Simulation summary

Calculations on Cs2NiSb2 (I4/m) with r²SCAN yield a mass density of 3.78 g/cc, a signed distance to the hull of all other phases (positive above) of 133 meV/atom, a cohesive energy per atom of 2.58 eV per atom and a D(E<sub>F</sub>) of 0.13 per eV per atom.

With r2SCAN+rVV10, we obtain for CsRu<sub>2</sub>P<sub>2</sub> (I4/mmm, tetragonal) an enthalpy of formation of -0.7 eV per atom.

Calculations on TlSbTe2 (C2/m) with r2SCAN+rVV10 yield a K<sub>0</sub> of 28 GPa.

With r2SCAN+rVV10, we obtain for Zr<sub>2</sub>SnO<sub>2</sub>Se<sub>4</sub> (R-3m, rhombohedral) an enthalpy of formation of -1.9 eV per atom.